First-principles data

When tetragonal silver manganese indium selenide (AgMn2InSe4) (#82) is calculated with DFT-HSE06, the calculated minimum direct band gap is 1.86 eV. We ran DFT-r2SCAN on tetragonal Co2TeO6 (#136) and found that its volumetric mass density is 6.60 g/cc, its energy relative to competing phases is -41 meV per atom and its cohesive energy is 4.39 eV atom⁻¹. When Os2TiAl (P4/mmm) is calculated with r²SCAN, with independent particles, the optical constant k of the film at 365 nm is 3.14 and the index of refraction of the film at 365 nm is 4.11. When K2TlSb (Fm-3m) is calculated with DFT-HSE06, the calculated electronic band gap is 1.14 eV. When the C49 TiSi2 (150) surface is calculated with r²SCAN+rVV10, the vacuum work function is 4.51 eV. As measured, TiSi2 (Fddd) has a work function of 3.95 eV. When orthorhombic titanium ruthenium oxide (TiRuO4) (#65) is calculated with DFT-r2SCAN, the E(first peak) − E(first inflection) is 1.4 eV. We ran HSE06 fit to orders on tetragonal LiFe2CrV2O8 (#96) (transition: Curie) and found that its mean-field Curie temperature from HSE06 energy mapping is 489 K, its paramagnetic Curie temperature θ_p by energy-mapping analysis with HSE06 is -498 K, its magnon bandwidth W from a fit to HSE06 energies of magnetic configurations is 100 meV and its magnon stiffness by total-energy mapping with HSE06 is 735 meV Å². When trigonal ZnAlNOF6 (#143) is calculated with r²SCAN+D3, the volumetric mass density is 3.02 g/cc and the energy relative to competing phases is 34 meV per atom. We ran Boltzmann equation in the hybrid HSE06 on wurtzite ZnS (#186) (temperature: 300) and found that its orientation-averaged phonon thermal conductivity at 300 K calculated with the HSE06 hybrid functional is 35.8 W/(m K), its smallest eigenvalue of κ_lat (HSE06, phonon BTE, T = 300 K) is 35.35 W/(m K), its lattice thermal conductivity anisotropy ratio κ_max/κ_min at 300 K (BTE, HSE06) is 1.04, its HSE06 mean relative line width of the phonon modes at 300 K from the Peierls-Boltzmann equation is 1.92 % and its coherence (tunnelling) conductivity normalised to total κ_L at 300 K (HSE06 + BTE) is 0.20 %. Measurements on ZnS (cubic, F-43m) find a thermal conductivity of 27 W/(m K) (single crystal, undoped). When the tetragonal intermetallic Ta3Tc (111) surface (#129) is calculated with DFT-r2SCAN, the surface energy is 3.08 J m-2. When orthorhombic lithium aluminum arsenide (LiAlAs2) (#29) is calculated with r²SCANh, the calculated minimum direct band gap is 1.40 eV, the calculated band gap in the presence of spin-orbit coupling is 1.35 eV, the volumetric mass density is 3.93 g/cc and the energy relative to competing phases is 162 meV per atom. We ran DFT-PBEsol on hexagonal intermetallic La4Al3 (#191) and found that its bulk modulus B is 50 GPa. When trigonal aluminum hafnium nitride (AlHf4N5) (#156) is calculated with r²SCAN, from the optical spectrum, the plasma frequency of the conduction electrons is 4.56 eV. We ran r²SCAN+rVV10 on C15 Laves phase BaPd2 (Fd-3m) and found that its bulk modulus B is 88 GPa. We ran r²SCAN+U on MgNiO2 (P42/mmc) and found that its bulk modulus B is 189 GPa. When rhombohedral intermetallic HfPt2Be8 (#160) (temperature: 300) is calculated with Boltzmann equation in PET-MAD, on a structure that the potential relaxed and DFT didn't, the directionally averaged lattice contribution to the thermal conductivity at 300 K (MLFF + BTE) is 5.30 W/(m K), the κ_ph at 300 K along the most thermally conductive direction, from the BTE using a machine learning potential (MLP) is 5.47 W/(m K), the min. principal κ_L (300 K, BTE, MLIP) is 4.95 W/(m K), the lattice thermal conductivity anisotropy ratio κ_max/κ_min at 300 K (BTE, machine-learned potential) is 1.10, the MLIP-BTE average κ_lat at 300 K with no isotope scattering is 5.31 W/(m K) and the mean relative phonon linewidth at 300 K (BTE, machine-learning potential) is 2.02 %. When monoclinic thorium vanadium oxide (Th3V4O16) (#4) is calculated with DFT-r2SCAN, the modulus of rigidity is 43 GPa and the modulus of elasticity in tension is 114 GPa. When the cubic intermetallic LiNi2Al (210) surface (#225) is calculated with DFT-r2SCAN, the surface energy is 1.88 J m-2. We ran the Boltzmann equation for a metal (r²SCAN, scaled by Ziman's formula, with PBEsol's spin-orbit correction) on Li3BiTe (I4/mmm) (spin-orbit: if heavy) and found that its r2SCAN Ziman electron-phonon resistivity at 77 K, SOC-corrected where applicable is 9.61 micro-ohm cm. We ran Meep, on r²SCAN with the gap of HSE06 on rhombohedral silver tantalum oxide (AgTaO3) (#167) (gap: HSE06, wavelength: 193, period: 100, width: 30, height: 150) and found that its extinction ratio of the wire grid at 193 nm is 39.1 dB and its TM transmittance of the wire-grid polarizer at 193 nm is 25 %. We ran DFT-r2SCAN on MgZrTc4 (P63mc) and found that its volume per atom is 16.5 Å^3/atom. We ran r²SCAN+U on tetragonal nickel platinum oxide (NiPtO2) (#98) and found that its largest atom-resolved magnetic moment is 1.61 μ_B, its saturation magnetisation μ_0M_s is 0.00 T and its energy gain of the FM state over the most stable alternative spin configuration is -38.8 meV per magnetic atom. When a (30-2) slab of monoclinic niobium oxide (NbO2) (#14) is calculated with r²SCAN+rVV10, the surface energy is 1.24 J m-2. When tetragonal zinc vanadium nitride (ZnVN2) (#122) is calculated with DFT-HSE06, the calculated electronic band gap is 0.74 eV. We ran DFT-r2SCAN on a (110) slab of tetragonal hafnium zirconium iridium antimonide (HfZrIr2Sb2) (#115) and found that its surface energy is 2.00 J m-2. We ran DFT-r2SCAN on a (10-11) slab of trigonal lead lanthanum titanium oxide (Pb4La4Ti7O24) (#147) and found that its surface energy is 1.01 J m-2. When tetragonal chromium vanadium tungsten oxide (CrVWO6) (#102) is calculated with Meep, on r²SCAN+U with the gap of HSE06, the extinction ratio of the wire grid at 193 nm is 39.7 dB and the TM transmittance of the wire-grid polarizer at 193 nm is 27 %. When MoCrC2 (P-6m2) is calculated with DFT-r2SCAN, the volumetric mass density is 7.65 g/cc, the energy relative to competing phases is 106 meV per atom, the cohesive energy is 6.06 eV atom⁻¹ and the electronic density of states at the Fermi level N(E_F) is 0.26 per eV per atom. When rhombohedral CsSiI3 (#160) is calculated with DFT-r2SCAN, the electronic dielectric constant is 7.59. When rhombohedral GeBr2 (#166) is calculated with r²SCAN+D4 with the gap of HSE06, with independent particles, the optical constant k of the film at 248 nm is 1.76 and the index of refraction of the film at 248 nm is 3.25. When YSc5N6 (C2/m) is calculated with DFT-r2SCAN, the bulk modulus B is 203 GPa. We ran r²SCAN+D4 on trigonal Ga3AlTeSe3 (#156) and found that its volumetric mass density is 4.75 g/cc.